## RbLaW₂O₈ in C2/m, hole transport
HSE06 + SOC results
remark: The holes are so heavy that they may hop rather than move in bands, which the calculation assumes
600 K Seebeck coefficient when doped to 1e+18 carriers per cubic centimeter: 756 μV K⁻¹
600 K Seebeck coefficient when doped to 1e+19 carriers per cubic centimeter: 557 μV K⁻¹
600 K Seebeck coefficient when doped to 1e+20 carriers per cubic centimeter: 359 μV K⁻¹
600 K Seebeck coefficient when doped to 1e+21 carriers per cubic centimeter: 160 μV K⁻¹

## U₂RuC₂ in I4/mmm
DFT (r2SCAN) results
rms vibrational amplitude of uranium in the c direction at 298 K: 0.060 angstrom
r.m.s. amplitude of thermal vibration of U transverse to the c-axis at T = 298 K: 0.065 angstrom
rms vibrational amplitude of ruthenium in the c direction at 298 K: 0.065 angstrom
r.m.s. amplitude of thermal vibration of Ru transverse to the c-axis at T = 298 K: 0.088 angstrom
rms vibrational amplitude of carbon in the c direction at 298 K: 0.074 angstrom
r.m.s. amplitude of thermal vibration of C transverse to the c-axis at T = 298 K: 0.088 angstrom